Calculated properties

Formula & Space group & Case & Functional & Zero-frequency IPA refractive index n(0) including spin–orbit interaction & Independent-particle birefringence in the long-wavelength limit including SOC \\
\hline
LaCuOTe & P4/nmm & gap: HSE06, wavelength: 589, thickness: 500 & r²SCAN with spin-orbit coupling, by independent particles and with the shift to HSE06's gap, at long wavelengths & 2.74 & 0.080 \\
Al$_2$SiTe & I$\bar{4}$2d, #122 & gap: HSE06, wavelength: 1550, thickness: 500 & r²SCAN with spin-orbit coupling, by independent particles and with the shift to HSE06's gap, at long wavelengths & 3.07 & 0.021 \\
ZnAlSbTe & R3m, #160 & gap: HSE06, wavelength: 589, thickness: 500 & r²SCAN with spin-orbit coupling, by independent particles and with the shift to HSE06's gap, at long wavelengths & 2.93 & 0.029 \\